First-principles data

Cl4 H2 La1 Pu1 [P6̄m2] / r2SCAN+rVV10 / calculated band gap 0.90 eV